Computed values

a-InGaZnO4 model prepared by cooling at 3 K/ps, O atom (bonded to 2 In, 1 Ga and 1 Zn; 2.98 Å from the defect) at an O vacancy holding one H (charge +1; as H on metal; the missing O was bonded to 1 In, 1 Ga and 1 Zn; nearest metals In at 1.7 Å, Ga at 2.1 Å, Zn at 2.2 Å, Zn at 2.8 Å and Ga at 3.0 Å)
functional: LAK on r2SCAN geometries
remark: such values missed their lab check; a learned potential made the glass
¹⁷O C_Q: 3.32 MHz

amorphous SiO2 surface bearing 4.1 OH groups per nm², MoOCl4 adsorbed on a full inhibitor layer of ethanol (bound by EtOH + OH* → C2H5O* + H2O; 3.4 per nm²), less one molecule per cell,, slab cell with a surface area of 1.45 nm²
functional: r2SCAN+rVV10
remark: one patch of a glass that a learned potential made; the slab has a lower form
shortest distance from the molecule's Mo to the surface's O: 2.44 Å
h(Mo) of the precursor above the uppermost heavy atom of the unperturbed layer: 1.7 Å
net Bader charge on the adsorbed molecule: -0.05 e